## orthorhombic BaPb₅HfO₈ (Immm, no. 71)
WC results
remark: doubtful: it includes the strain energy of another functional's geometry
mixing energy relative to Ba₆HfO₈ and Pb₆HfO₈ in the Fm3̄m structure: -10.21 meV per atom